Q: What does PBEsol give for Ba5Sb2OS (P4/mmm)?
A: The V/N is 35 Å³ per atom.

Q: What does r²SCAN give for W4C3 (No. 166)?
A: The calculated density is 16.14 g/cm^3, the average nearest-neighbor distance is 2.135 Å, the a is 3.071 Å, the lattice constant c is 29.14 Å and the average W-site bond length (first coordination sphere) is 2.160 Å.

Q: What does r2SCAN+rVV10 give for Ta4VW5 (No. 123)?
A: The E_f is -0.1 eV atom⁻¹.

Q: What does rev-vdW-DF2 give for Bi3InS6 (No. 160)?
A: The hole effective mass mh* harmonically averaged over directions is 0.706 mₑ.

Q: What does optB88-vdW give for Sn6Ge7Pb3 (No. 6) (2 GPa)?
A: The electronic DOS in a window of about ±0.4 eV centered on the Fermi energy is 0.219 states/eV per atom.

Task: estimate the r²SCAN result for Ni7GaAs2 (No. 139) (+2% equibiaxial strain in (001), other strain components zero).
Answer: electronic DOS in a window of about ±0.2 eV centered on the Fermi energy 0.496 states/eV per atom, E_strained − E_unstrained 10.70 meV atom⁻¹ and average in-plane stress (tensile positive) 6.792 GPa

Q: What does r²SCAN give for ZnInBiTe (No. 160)?
A: The calculated energy gap is 0.0 eV.

Q: What does PBEsol give for Fe6GaGe (No. 187)?
A: The V/N is 12 Å³ per atom.